a-SiO2 (4.1 OH/nm²), C atom (in C12H14Hf; bonded to 3 H and C; one of 2 alike) of the adsorbed product of the step O-H* + O-Hf(MeCp)2(OMe)* → (O)2Hf(MeCp)2* + MeOH (earlier: Hf(MeCp)2Me(OMe) binds at O-H and loses Me as CH4), adsorbed at a surface density of 0.69 × 10¹⁴ per cm²
functional: r2SCAN ΔSCF on r2SCAN+rVV10 geometries
remark: not checked against measurements; one small patch, and a learned potential made the glass; the surface is metastable, as it has a lower form; the product may have lower forms
core-level C 1s binding-energy shift (relative to C bonded to 3 H and C in gaseous Hf(MeCp)2Me(OMe)): 0.22 eV
initial-state part of the C 1s shift (relative to C bonded to 3 H and C in gaseous Hf(MeCp)2Me(OMe)): 0.76 eV
final-state (screening) part of the C 1s shift (relative to C bonded to 3 H and C in gaseous Hf(MeCp)2Me(OMe)): -0.54 eV

bare Ru(0001) surface, C atom (bonded to 3 H and N; one of 6 alike) of intact adsorbed SiH(NMe2)3, adsorbed at a surface density of 0.99 × 10¹⁴ per cm²
functional: r2SCAN ΔSCF on r2SCAN+rVV10 geometries
remark: not checked against measurements; at best metastable, as a reacted form is lower
core-level C 1s binding-energy shift (relative to C bonded to 3 H and N in gaseous SiH(NMe2)3, after adding the adsorbate-free surface's work function): -0.20 eV
initial-state part of the C 1s shift (relative to C bonded to 3 H and N in gaseous SiH(NMe2)3, after adding the adsorbate-free surface's work function): 2.13 eV
final-state (screening) part of the C 1s shift (relative to C bonded to 3 H and N in gaseous SiH(NMe2)3, after adding the adsorbate-free surface's work function): -2.33 eV